First-principles data

Al2Co in I4/mmm; HSE06; enthalpy of formation -0.3 eV atom⁻¹
1T-hafnium(IV) selenide; r2SCAN+D3(BJ); conduction-band effective mass 0.49 m₀
AlVIr2 in Fm-3m, lattice fixed to that of Mn2VAl; r2SCAN; calculated electronic band gap 0.0 eV
NaInAs in C2/m, -1% biaxial strain in the (001) plane; BLYP; calculated electronic band gap 0.0 eV